Calculated properties

Within r²SCAN+rVV10, the etch step ClF3(g) → Cl (on 3 Ta) + 3 F (each on 3 Ta) (ClF3 breaking its Cl-F bond) on clean Ta(110) (simulation cell with a 1.23 nm² cross-section parallel to the surface) (remark: not checked against measurements) is found to have a reaction energy from the separated reactants to the product of -16.26 eV.
Within DD-r²SCAN, a Ti atom occupying an In lattice site next to the O self-interstitial in cubic In$_2$O$_3$ (most favourable atomic arrangement for each defect charge) (remark: not checked against measurements) is found to have a defect relaxation volume in charge state -1 at E$_F$ = E$_{VBM}$ of 3.0 Å^3, a relaxation volume for q = -1, E$_F$ at the CBM of -2.7 Å^3, a minimum dE_f/dε over defect orientations for biaxial tensile strain in the (001) plane, q = -1, E$_F$ at the VBM of -59 meV/%, a max. slope of formation energy vs. (001) biaxial tensile strain across orientational variants of the defect, q = -1, E$_F$ = VBM of -20 meV/%, a minimum ∂E$_{form}$/∂ε over orientations, uniaxial tension along [110] with lateral relaxation, charge state -1, Fermi level at E$_v$ of -66 meV/% and a formation energy change per unit tensile strain under [110] uniaxial stress, highest value over orientations, q = -1, E$_F$ at the valence band maximum of 49 meV/%.
An N atom (bonded to 2 C and Hf; one of 3 alike) of intact adsorbed Hf(NEtMe)4 on amorphous SiO2 with 4.1 OH per nm² (coverage 0.69 per nm²) was studied in PBEsol ΔSCF on r²SCAN+rVV10 geometries (remark: not checked against measurements; one small patch, and a learned potential made the glass; the surface is metastable, as it has a lower form; at best metastable, as a reacted form is lower), where its change in N 1s binding energy from its value for N bonded to 2 C and one Hf in tetrakis(ethylmethylamido)hafnium(IV) vapour equals 0.22 eV.
A surface Al atom (bonded to 6 Al, and to N of the adsorbate; 0.3 Å above the adsorbate-free surface's top heavy atom) beside the adsorbed product of the step SiMe3* → SiMe2* + Me* (earlier: SiMe3(NMe2) dissociates at its bond to NMe2) on clean Al(111) (adsorbed at an areal density of 0.91/nm²) was studied in r²SCAN ΔSCF on r²SCAN+rVV10 geometries (remark: its lab check passed, but had no case like this; the product may have lower forms), where its binding energy of the Al 2p3/2 photoemission line (zero at the Fermi level, calibrated using one measured line) equals 72.95 eV, its Al 2p3/2 binding energy shift relative to the substrate peak equals 0.30 eV, its Al 2p3/2 BE shift from the substrate line (initial-state part only) equals 0.28 eV and its Al 2p3/2 final-state shift vs. the substrate line equals 0.02 eV.
a freestanding (111)-oriented HfO$_2$ thin film 8 cation layers thick, cut from the ferroelectric orthorhombic Pca2_1 phase (polar c axis, optimized in-plane lattice constants, as-cut surface areas used, unpassivated) was studied in PBEsol on r²SCAN+rVV10 geometries (remark: not checked against measurements), where its bulk energy difference ΔE, parent phase minus monoclinic (P21/c) phase equals 60.0 meV per cation and its ΔE$_{vac}$ (P+ surface minus P− surface) equals -3.48 eV.
Within rev-vdW-DF2//r²SCAN+rVV10, the reaction H* + H* → H2(g) (recombinative desorption) at neighbouring atoms of two dimers in one row (Si-H and Si-H) on otherwise uncovered Si(001)-2×1 surface, one Sn atom buried just below the reacting site (cell cross-section 2.36 nm² parallel to the surface) (remark: r2SCAN+rVV10 missed its lab check on barriers) is found to have an energy barrier of 1.60 eV and a reverse activation barrier measured from the adsorbed final state of 0.30 eV.
Within r2SCAN, C on Al's site next to Si on Al's site in α-Al2O3 (space group R-3c) (charge +2) (remark: such values missed their lab check) is found to have an initial-state O 1s BE shift vs. the perfect crystal (avg. of 3 atoms, 1.6 Å from defect center) of 0.26 eV, an initial-state O 1s BE shift vs. the perfect crystal (avg. of 3 atoms, 2.1 Å from defect center) of 3.26 eV, an initial-state O 1s BE shift vs. the perfect crystal (avg. of 3 atoms, 3.1 Å from defect center) of 0.69 eV, an initial-state O 1s BE shift vs. the perfect crystal (avg. of 2 atoms, 3.5 Å from defect center) of 0.88 eV and an initial-state O 1s BE shift vs. the perfect crystal (avg. of 3 atoms, 4.2 Å from defect center) of 0.82 eV.
An O atom (neighbours Zn at 1.95 Å (which has 4 O), Zn at 2.06 Å (4 O), In at 2.19 Å (5 O), In at 2.23 Å (6 O); 2.4 Å from the defect) at interstitial H (charge 0; as H on metal; nearest metals Zn at 1.8 Å, In at 2.3 Å, In at 2.8 Å, Zn at 3.0 Å and Ga at 3.1 Å) in non-crystalline In–Ga–Zn oxide with [In]:[Ga]:[Zn] = 3:1:2 was studied in LAK on r²SCAN geometries (remark: a learned potential made the glass; the structure isn't a minimum in HSE06; this form is never the stable one in HSE06), where its ¹⁷O isotropic hyperfine coupling constant equals -44.0 MHz, its principal ¹⁷O HFCC (smallest in magnitude) equals -30.6 MHz, its ¹⁷O hyperfine principal value (intermediate in magnitude) equals -31.1 MHz and its largest-magnitude principal component of the oxygen-17 hyperfine interaction equals -70.2 MHz.